Simulation summary

r²SCAN gives rhombohedral tungsten ruthenium germanide (WRu3Ge4) (R3, rhombohedral) an a of 6.920 Å and a lattice parameter c of 8.435 Å.
optB88-vdW predicts that trigonal PdNi3Au3In3 intermetallic (P3m1, trigonal) has a N(E) within ~0.4 eV of EF of 0.545 states/eV per atom.
r²SCAN gives the (11-20) surface of trigonal sodium strontium oxide (Na2SrO2) (P-3m1, trigonal) (7.5 Å slab) an EA of 1.37 eV.
HSE gives the (100) surface of MgPtIn4 (I4/mcm) (6.9 Å film) a work function φ of 3.95 eV.
r²SCAN predicts that SrPt2In2 (C2/m) has a N(E) within ~0.2 eV of EF of 0.385 states/eV per atom.
optPBE-vdW gives the (100) surface of tetragonal La2RuZn4 intermetallic (P4/nmm, tetragonal) (10.6 Å slab) (remark: doubtful: it includes the strain energy of another functional's geometry) an E_surf of 1.01 J m-2.
WC predicts that Se on the P site (site 1 of 6) in monoclinic indium aluminum phosphide (InAlP2) (Pm, monoclinic) (1 out of 12) (remark: doubtful: it includes the strain energy of another functional's geometry) has a ΔE_sub of 0.30 eV.
BEEF-vdW predicts that the (010) surface of monoclinic Hg2S4SeZn3 (Cm, monoclinic) (7.9 Å slab) has a valence band maximum below the vacuum level of 6.11 eV.
r²SCAN+D3(BJ) gives a 2D sheet of trigonal CNb2Se2 (P-3m1, trigonal) (2-layer-thick film) a work function φ of 5.22 eV.
HSE predicts that Te on the Bi site in trigonal CsNa2Bi intermetallic (P-3m1, trigonal) (1 out of 8) (remark: doubtful: it includes the strain energy of another functional's geometry) has a ΔE_sub of -1.40 eV.
LDA gives Sr substituting for Y in beta-Y2Si2O7 (C2/m) (1 in 6) a net μ_spin per cell of 0.961 μB and a largest single-site spin moment (m_max) of 0.165 μB.
HISS+SOC gives the (110) surface of monoclinic magnesium cadmium selenide (MgCd2Se3) (C2/m, monoclinic) (11.2 Å slab) an EA of 3.67 eV.
GGA-PBEsol predicts that tetragonal Ca3MgAg2 intermetallic (P4/mmm, tetragonal) has a volume per atom of 26.2 A^3/atom.
TPSS gives Hf on the Ta site in tetragonal TaRhAl2 intermetallic (P4/mmm, tetragonal) (1 out of 8) (remark: doubtful: it includes the strain energy of another functional's geometry) a ΔE_sub of -0.39 eV.
LDA gives KCuFCl2 (I4/mcm) a computed Eg of 0.00 eV.
HSE gives orthorhombic CsRb3Ni2Bi4 intermetallic (Amm2, orthorhombic) (remark: doubtful: it includes the strain energy of another functional's geometry) a ΔH_mix relative to Cs2NiBi2 (Cmcm) and Rb2NiBi2 (Cmcm) of -8.156 meV/atom.
HSE predicts that the (100) surface of tetragonal Nb2Fe intermetallic (I4/mmm, tetragonal) (6.2 Å slab) has a computed Eg of 0.00 eV.
GGA-PBEsol predicts that orthorhombic cesium zinc silver sulfide (CsZnAgS2) (Cmme, orthorhombic) has a median optical transition energy of 5.502 eV.
r²SCAN predicts that the (110) surface of MgRuNiAl (F-43m) (8.4 Å film) has an average nearest-neighbor distance of 2.518 Å, a height difference between the highest and lowest nuclei in the film of 6.994 Å and a minimum interatomic distance of 2.467 Å.
HSE12 predicts that Au substituting for Ni in NiPo (P63/mmc) (1 in 16) has a N(E) within ~0.4 eV of EF of 0.393 states/eV per atom.
GGA-PBEsol predicts that P substituting for Si (site 5 of 7) in Si7C (Pm) (1.79% P) has a N(E) within ~0.4 eV of EF of 0.133 states/eV per atom.
LDA gives the (100) surface of monoclinic MnFe2Ni3 intermetallic (C2/m, monoclinic) (7.4 Å slab) a computed Eg of 0.00 eV.
GGA-PBEsol predicts that Li on the Cu site in monoclinic Ca4Cu intermetallic (Cc, monoclinic) (1 out of 6) has a N(E) within ~0.4 eV of EF of 0.985 states/eV per atom.
LDA predicts that the (110) surface of cubic MnRh2Ga intermetallic (Fm-3m, cubic) (6.3 Å slab) has a work function φ of 4.69 eV.